Compound  Symmetry  Theory  Mean atomic volume [Å³/atom]
TiVReOs  F-43m, #216  r²SCAN  14.2
Sc4TaN5  R-3m, #166  r²SCAN  11.1
Na4TiS4  I-42m, #121  HSE  27.9
Ba2CuHg  Fm-3m, #225  r²SCAN  33.5